compound & symmetry & system & theory & remark & result & lab value \\
\hline
Si₅CGe₄ & R3m & ε_[1-100] = +3%, uniaxial & PET-OMAD-S (machine-learned potential) & - & volume 19 Å³ per atom & - \\
K₂CuBiBr₆ & Fm-3m & at a pressure of 4 GPa & DFT-PBE & - & lowest optical phonon at the zone centre (negative if imaginary) -52.18 cm⁻¹ & - \\
CaSrSn₂O₆ & P4/mmm & constrained to the CaSrTi₂O₆ lattice & DFT-PBE & - & mean distance to the nearest neighbour 2.114 Å; mean distance from the Sn site to its 6 nearest neighbours 1.957 Å & - \\
Pd₂Ni₂SiGe₃ & Pm & ε_[100] = +1.5%, uniaxial & AM05 & - & computed band gap 0.0 eV & - \\
PtNiGeSi & Pm & +3% biaxial strain in the (100) plane & DFT-PBEsol & - & volume 14 Å³ per atom & - \\
Au₅Pb₂O₆ & P-31m & - & DFT-PBEsol & - & computed band gap 0.0 eV & - \\
FeCoNi2 & Pmm2 & +2.4% biaxial strain in the (010) plane, other dimensions held & DFT-PBEsol & - & density of states within about 0.4 eV of the Fermi level 0.877 states/eV per atom; spin polarisation near the Fermi level -53.73 %; largest spin moment on one atom 2.809 μB; mean in-plane stress, positive in tension 10.49 GPa & - \\
wurtzite BeO & P63mc & +1.6% uniaxial strain along [0001] & DFT-PBE & - & computed smallest direct gap 7.528 eV & unstrained BeO (P63mc): band gap = 10.6 eV \\
Sb4S3Se3 & - & sheet, +2% biaxial strain in its plane & DFT-PBE & doubtful & height between the outermost atoms 6.467 Å; longest distance from Sb to its first shell of neighbours 3.152 Å & - \\
CdSnSTe & R3m & - & DFT-PBE & - & energy of formation -0.3 eV per atom & - \\
TaN & P6₃/mmc & - & DFT (LDA) & doubtful & mean Fermi velocity 4.885 10⁵ m/s & - \\
Sr₂RhMnO₆ & P-3m1 & - & PBE+U & - & lattice constant a 5.573 Å; lattice constant c 13.89 Å & - \\